Computed values

We ran hybrid DFT (HSE06) on a pair made of a Ca substitutional on Al and a Ti substitutional on Al in wurtzite aluminum nitride (P63mc) (charge +1, spin 1/2, about C1 symmetry, nucleus: Al with 4 N at 1.85 to 1.90 Å, 1.9 Å from the atom with the most spin, the lower in isotropic coupling's size of 2 such) and found that its quadrupole coupling eQVzz/h of ²⁷Al is 6.12 MHz, its field-gradient asymmetry η is 0.87, its net spin on the atom (in its Voronoi cell) is -0.004 electrons, its net s spin on the atom (in its PAW sphere) is -0.003 electrons, its net p spin on the atom (in its PAW sphere) is -0.006 electrons and its net d spin on the atom (in its PAW sphere) is 0.003 electrons.
We ran hybrid DFT (HSE06) on a pair made of a La substitutional on Al and a Zr substitutional on Al in alpha-alumina (charge -1, spin 1, about C1 symmetry, nucleus: Al with 6 O at 1.83 to 2.03 Å, 3.53 Å from the atom with the most spin) and found that its quadrupole coupling eQVzz/h of ²⁷Al is -7.97 MHz, its field-gradient asymmetry η is 0.17, its net spin on the atom (in its Voronoi cell) is 0.004 electrons, its net s spin on the atom (in its PAW sphere) is 0.002 electrons, its net p spin on the atom (in its PAW sphere) is 0.002 electrons and its net d spin on the atom (in its PAW sphere) is 0.001 electrons.